First-principles data

According to HSE, a regular Hf-O bond in the near-interface region of HfO₂ on the (001) surface of Si (1.7 Å into the amorphous HfO2 from interface 1, the upper (001) face of Si against HfO2, total charge 0, reaction: among the atoms of Hf-O + H2O, a step that breaks Si-O, Hf-O and O-H and forms Si-O, Si-O and O-H) (remark: one path at one site in one model; a more direct path may be much lower; more than one step, with one saddle converged; not checked against measurements) has an energy of the transition state relative to the neutral site alone and H2O in the gas of 1.94 eV.
At the HISS level, an intact Ge-O bond near the GeO₂/Ge interface on the (001) face (1.4 Å into the amorphous GeO2 from interface 1, total charge 0, reaction: among the atoms of Ge-O + H2O, a step that breaks Ge-O and O-H and forms Ge-O and O-H) (remark: one path at one site in one model; a more direct path may be much lower; more than one step, with one saddle converged; not checked against measurements) shows an energy of the transition state relative to the neutral site alone and H2O in the gas of 0.68 eV.